Calculated properties

Task: estimate the HSE06 hybrid DFT result for Ir on Si's site in 3C-SiC (space group F-43m) (3C polytype, charge 0, spin 1/2, about Cs symmetry, nucleus: Si with 4 C at 1.88 to 1.91 Å, 3.1 Å from the atom with the most spin) (remark: probably depends on the cell's size).
Answer: spin density integrated over the atom's Voronoi cell 0.009 electrons, s contribution to the site's PAW-sphere spin magnetisation 0.001 electrons and p-projected spin magnetization within the atom's PAW sphere 0.002 electrons

Q: What does r2SCAN on HSE06 geometries give for the Si-Zr pair (Si_Hf–Zr_Hf) in monoclinic hafnium oxide (space group P2_1/c) (charge +1, spin 1/2, about C1 symmetry, nucleus: Hf with 7 O at 2.02 to 2.39 Å, 2.07 Å from the atom with the most spin)?
A: The spin density integrated over the atom's Voronoi cell is -0.013 electrons.

Task: estimate the r2SCAN on HSE06 geometries result for the F-Ti pair (F_O–Ti_Hf) in HZO (HfZrO4) (space group Pc) (polar orthorhombic phase, Hf and Zr in alternate (001) planes, charge -1, spin 1, on the O site with 2 Hf and 1 Zr at a mean 2.11 Å, about C1 symmetry, nucleus: F with 1 Ti at 2.19 Å, 1 Hf at 2.23 Å, 1 Zr at 2.24 Å and 1 O at 2.47 Å, part of the defect, 2.19 Å from the atom with the most spin).
Answer: spin density integrated over the atom's Voronoi cell 0.032 electrons

Q: What does PBEsol on HSE06 geometries give for Au on Si's site next to S on Si's site in diamond cubic Si (space group Fd-3m) (charge +1, spin 1, about C3v symmetry, nucleus: Au with 3 Si at 2.40 Å and 1 S at 2.71 Å, part of the defect and with the most spin) (remark: the ground state is unsure)?
A: The spin density integrated over the atom's Voronoi cell is 0.321 electrons.

Task: estimate the DD-PBE0 on HSE06 geometries result for La on Zr's site next to Ta on Zr's site in monoclinic ZrO2 (space group P21/c) (charge +1, spin 1/2, about C1 symmetry, nucleus: Ta with 7 O at 1.90 to 2.33 Å, part of the defect, 2.12 Å from the atom with the most spin) (remark: a lower, rearranged state exists).
Answer: spin density integrated over the atom's Voronoi cell -0.020 electrons

Q: What does r2SCAN on HSE06 geometries give for interstitial Mn in diamond-cubic Ge (space group Fd-3m) (at the measured lattice, charge +2, spin 5/2, about Td symmetry, nucleus: Mn with 10 Ge at 2.57 to 2.88 Å, part of the defect and with the most spin)?
A: The spin density integrated over the atom's Voronoi cell is 4.184 electrons.

Q: What does r2SCAN on HSE06 geometries give for the C-La pair (C_Al–La_Al) in alpha-alumina (space group R-3c) (charge +2, spin 1/2, about C1 symmetry, nucleus: C with 3 O at 1.28 to 1.30 Å, part of the defect, 2.64 Å from the atom with the most spin)?
A: The spin density integrated over the atom's Voronoi cell is -0.001 electrons.